Computed values

RbKNaAs (P63mc) by r2SCAN -> V/N 34.2 Å^3/atom
Ca₂CN₂Cl₂ (C2/m) by WC (remark: doubtful: it includes the strain energy of another functional's geometry) -> formation energy per atom -1.62 eV/atom
Cd6TiO8 (Fm-3m) by SevenNet-0 (machine-learned potential) -> V/N 14.0 Å^3/atom
Ta2S5 (C2/m) by HSE06 (remark: doubtful: it includes the strain energy of another functional's geometry) -> formation energy per atom -0.73 eV/atom